We ran DFT (PBEsol) on SnSi2O6 in C2/c (+0.5% biaxial strain in the (100) plane) and found that its lattice constant a is 9.709 Å, its lattice constant b is 8.987 Å, its lattice constant c is 5.404 Å, its density is 4.054 g/cm³, its mean distance to the nearest neighbour is 1.669 Å and its shortest distance from O to its first shell of neighbours is 1.608 Å. We ran DFT (PBEsol) on monoclinic Al<sub>4</sub>P<sub>3</sub>As in Pm, No. 6 and found that its volume is 21.0 Å³/atom. We ran LDA (VWN) on 4H-silicon carbide and found that its calculated smallest direct gap is 3.295 eV. Measurements on SiC (3C, F-43m) find a smallest direct gap of 5.8 eV (X5v-X1c critical point transition, assigned with band calculation, reflectivity). When hexagonal WMoS<sub>2</sub>Se<sub>2</sub> in P-6m2, No. 187 is calculated with DFT (LDA), the hole mass (harmonic mean over directions) is 0.750 m_e. When monoclinic BiSbSeTe<sub>2</sub> in Cm, No. 8 (+4.5% biaxial strain in the (001) plane) is calculated with r²SCAN+D3(BJ), the calculated band gap is 0.50 eV. We ran GW (G0W0@PBE) on Hg3S2Te in C2 (+2.4% biaxial strain in the (100) plane) and found that its calculated band gap is 1.22 eV. We ran PBE+D3 on tetragonal gold monobromide in I4<sub>1</sub>/amd, No. 141 and found that its calculated smallest direct gap is 1.870 eV. We ran PET-OMat-S (machine-learned potential) on tetragonal MgLi<sub>5</sub>P in P4/mmm, No. 123 and found that its formation energy is -0.31 eV/atom. We ran DFT (PBE) on ScInN2 in Cm (-0.75% uniaxial strain along [010]) and found that its volume is 12.2 Å³/atom. When Si6C4SnGe in P1 is calculated with DFT (r2SCAN), the calculated band gap is 0.00 eV. When RuCoPd2Si8 in P4mm (+1.5% biaxial strain in the (001) plane) is calculated with DFT (PBEsol), the density of states within about 0.4 eV of the Fermi level is 0.296 states/eV per atom, the energy relative to the unstrained cell is 2.478 meV/atom and the mean in-plane stress, positive in tension is 1.613 GPa. When CuAlCl4 in P-42c (+3% shear strain between [001] and [110]) is calculated with DFT (PBEsol), the static dielectric constant is 4.6.